| formula | case | method | remark | O K-edge XAS peak cross-section (1st of 5 peaks) [Mb] | maximum cross-section σ_max of O K-edge absorption peak 2 of 5 [Mb] | oxygen K-edge X-ray absorption cross section at peak 3 of 5 [Mb] | σ_abs at the 4th of 5 O K-edge maxima [Mb] | σ_abs at the 5th of 5 O K-edge maxima [Mb] |
|---|---|---|---|---|---|---|---|---|
| low-density amorphous InGaZnO4 (5.53 g/cm³) | O atom (neighbours Ga at 1.91 Å (which has 5 O), Zn at 2.01 Å (4 O), Zn at 2.03 Å (4 O), Zn at 2.19 Å (5 O)), defect-free, quenched sample 5, 1 eV broadening, energy scale calibrated to ZnO's measured peak | r²SCAN with half a core hole | not checked against measurements; a learned potential made the glass | 1.30 | 1.21 | 0.74 | 0.48 | 0.46 |